{"formula": "NbTi3Zr2N6", "sg": "P3m1, trigonal", "case": "Bi replacing Zr (site 1 of 2), 1 out of 8", "xc": "r²SCAN", "lattice parameter a [Å]": 3.104, "lattice constant c [Å]": 15.43, "average distance from the dopant site to its 6 nearest neighbors [Å]": 2.417, "ΔV/V (per-atom volumes) [%]": 1.724}
{"formula": "CdPb2Se2Te", "sg": "P-3m1, trigonal", "case": "neutral antisite Te on the Pb sublattice, 24-atom supercell, referenced to the pure elements", "xc": "MACE-MPA-0 (machine-learned potential)", "defect formation enthalpy ΔH_f [eV]": 1.45}
{"formula": "Fe2MnGe3", "sg": "Cmmm, orthorhombic", "xc": "r²SCAN", "lattice parameter a [Å]": 4.986, "unit-cell parameter b [Å]": 8.686, "lattice constant c [Å]": 4.106}
{"formula": "CoNiGe4", "sg": "Fmmm", "case": "neutral Ge interstitial, 24-atom cell, from the pure elements", "xc": "SOGGA", "remark": "doubtful: it includes the strain energy of another functional's geometry", "defect formation enthalpy ΔH_f [eV]": 2.72}
{"formula": "LiInSe2", "sg": "I41/amd", "case": "Te substituting for Se, 1 in 16", "experiment": "undoped LiInSe2 (Pna21): band gap 2.86 eV", "xc": "r²SCANh", "calculated widest DOS gap near the Fermi level E_F [eV]": 1.008, "calculated energy gap between occupied and unoccupied states [eV]": 1.008}
{"formula": "TiAu9", "sg": "C2/m", "case": "neutral Au vacancy (site 2 of 5), 30-atom cell", "xc": "r²SCAN", "average outward relaxation of the first-neighbor shell around the defect [Å]": -0.057, "largest atomic shift in the host crystal [Å]": 0.127}
{"formula": "Co12Sc2P7", "sg": "P-6, hexagonal", "xc": "PBEsol", "max. atomic spin moment m_s [μ_B]": 0.674}
{"formula": "Pt2La2Ca", "sg": "P4/mbm, tetragonal", "case": "neutral La vacancy, 30-atom supercell, referenced to the pure elements", "xc": "OFR2", "remark": "doubtful: it includes the strain energy of another functional's geometry", "defect formation enthalpy ΔH_f [eV]": 2.69}